| crystal | symmetry | case | functional | remark | result |
|---|---|---|---|---|---|
| wet-etch step in which aqueous OH⁻ breaks the Ga-O bond of the Ga$_{2}$O$_{3}$ cluster model GaCl$_{2}$(H$_{2}$O)-OGa(OH)$_{2}$(H$_{2}$O) | - | 3 additional explicit water molecules, 1 M etchant, hydrolysis | ωB97M-V/SMD//B3LYP-D4 | this method missed its lab check; the metal has fewer neighbors than in many solids, so may react far more easily than its film; the metal may hold too few waters; ωB97M-V's barriers on metals are below measured ones; forms with a further bridge, which can be much lower, were left out | gas-phase electronic contribution to the activation free energy at 25 °C 48.9 kJ/mol; continuum solvation contribution to the Gibbs energy of activation at 25 °C -22.5 kJ/mol; ZPE correction to the activation free energy at 25 °C -1.0 kJ/mol; thermal enthalpy contribution to the Gibbs free energy of activation at 25 °C -2.4 kJ/mol; −TΔS contribution to ΔG‡ at 25 °C 4.7 kJ/mol |
| ordered Ga$_{0.75}$Al$_{0.25}$P | P-43m | Ag at the Al position (AgAl), chemically ordered alloy | DD-RSH-CAM | - | zero-phonon line for electron capture in charge state -1 1.39 eV; Franck-Condon shift d$_{FC}$ for capture of an electron by a center of charge -1 0.19 eV; average phonon energy for electron capture in charge state -1 30 meV; lower-bound estimate of the Huang–Rhys parameter S for electron trapping in charge state -1 6.5; classical electron capture barrier for charge state -1 1.88 eV; emission maximum assuming radiative electron capture by a center of charge -1 1.20 eV |
| HfF$_{4}$(100) | - | ligand transfer F* + HCOOH → HCOO* + HF, which hands HCOO to a top Hf atom (originally bonded to 6 F), in-plane supercell area: 1.52 nm2 | r2SCAN+rVV10 | not checked against measurements | adsorption energy before reaction (negative if bound) -1.72 eV; E(adsorbed products) − E(separated reactants) -1.19 eV; energy change of reaction at infinite separation of reactants and products, using the lowest-energy form of the surface found -0.53 eV |
| amorphous HfO$_{2}$ film with Ti$_{3}$AlC(001) top and bottom electrodes | - | Al atom (bonded to 1 Cl at 2.24 Å and 8 Ti at 2.66 to 3.20 Å; bonded to the added Cl; 0.3 Å into the electrode from the electrode's outer plane) at Cl on O's site (1.9 Å into the amorphous HfO2 from the electrode's outer plane) in a stack | PBEsol ΔSCF on r2SCAN geometries | atoms' shifts narrowly missed their lab check; one small model of the interface; the stack's own moments are left out | Fermi-level-referenced Al 2p binding energy (calibrated with one measured line) 72.86 eV |
| hydroxyl-covered (0001) face of alpha-Al$_{2}$O$_{3}$ with 15.3 bridged OH groups/nm² | - | band of the O-H stretch of OH bonded to Hf (one mode per cell) at the reacting site after the step O-H* + O-Hf(OH)3* → (O)2Hf(OH)2* + H2O (earlier: HfCl4 binds at O-H and loses Cl as HCl, then H2O replaces the grafted group's Cl with OH, releasing HCl (three times)), slab model with a cell area of 1.4 nm² | r2SCAN+rVV10 | the product may have lower forms | avg. bond length (stretching bonds) 0.959 Å; Cartesian interatomic force constant along the bond 51.4 eV/Å² |
| pristine (001) facet of anatase TiO$_{2}$ | - | etch step HF(g) → F (on 1 Ti) + H (on 1 O), with the surface's Ti-O parted (HF splitting its H-F bond, starting over Ti and O), in-plane supercell area: 1.28 nm2 | RPBE//r2SCAN+rVV10 | not checked against measurements; the surface is metastable, as it has a lower form | energy of reaction, separated reactants to product -2.16 eV |
| zincblende ZnS with 41.7% Cd cation substitution | - | unstressed, disorder represented by a single Zn$_{28}$Cd$_{20}$S$_{48}$ quasirandom cell | GGA-PBEsol | not checked against measurements | total energy relative to the wurtzite structure -6.6 meV per formula unit |
| a-InGaZnO (In:Ga:Zn = 2:1:2) | - | Zn atom (bonded to 4 O; 3.59 Å from the defect) at an O vacancy with one H 2.9 Å away (charge -1; as H on metal; the missing O was bonded to 2 Ga and 1 Zn; the metals nearest to the vacant site are In at 2.1 Å, In at 2.1 Å, Zn at 2.2 Å, Zn at 3.3 Å and Ga at 3.4 Å) | r²SCAN | not checked against measurements; a learned potential made the glass; it may ionize in a larger cell; metals trap two of the electrons, and in HSE06 such forms are almost never as stable as charge +1; includes a lasting rearrangement of the glass; without the cell's charged background, about 0.2 eV higher per unit of positive charge; with the core hole its sign may differ | initial-state chemical shift of the Zn 1s binding energy from its mean in the defect-free film 0.73 eV; initial-state ΔBE(Zn 1s) vs. the same atom without the defect 0.53 eV |
| interstitial oxygen just below the platinum (111) surface | - | weakest-bound of 5 O_ads per cell (10.6 nm⁻²) taken to its lowest-energy site with depth between 2.15 and 4.3 Å, the rest remaining O_ads | rev-vdW-DF2 | the layer reconstructs the surface, and other reconstructions may be lower; a whole plane shifted sideways, so it may depend on the slab's size; metastable, as a structure with a displaced host atom lies lower | O height above the topmost atoms of the clean surface -2.44 Å; shortest O–Pt distance 2.05 Å; d(O–O) to the nearest other atom of the adlayer 4.41 Å; Bader charge on O -0.72 e |
| scission of the Si-N bond of Si(OH)$_{2}$F-NHSiH$_{3}$ (a Si3N4 model cluster) by H$_{2}$PO$_{4}$⁻ in aqueous solution | - | explicit solvation by 3 further H2O, 1 mol dm⁻³ etchant, by an associative mechanism | ωB97M-V/SMD//B3LYP-D4 | this method missed its lab check; ωB97M-V's Si-N barriers are far below those from measured etch rates | gas-phase electronic contribution to the activation free energy at 25 °C -110.1 kJ/mol; continuum solvation contribution to the Gibbs energy of activation at 25 °C 83.0 kJ/mol; ZPE correction to the activation free energy at 25 °C 6.7 kJ/mol; thermal enthalpy contribution to the Gibbs free energy of activation at 25 °C -4.5 kJ/mol; −TΔS contribution to ΔG‡ at 25 °C 64.0 kJ/mol |
| monoclinic HfO2 | P21/c | Mg on Hf's site next to W on Hf's site, charge 0, atom: W with 7 O at 1.82 to 2.22 Å, part of the defect | r²SCAN | - | ground-state q$_{Bader}$(W) 3.03 e |
| an extra Zr atom in amorphous Cu50Zr50 | - | relaxed from the largest voids, mean over sites | PBEsol on r2SCAN geometries | not checked against measurements; a learned potential made the glass | solution energy with respect to elemental bulk Zr 0.64 eV; solution energy at the transition state of the lowest-barrier hop (bulk Zr reference) 1.87 eV |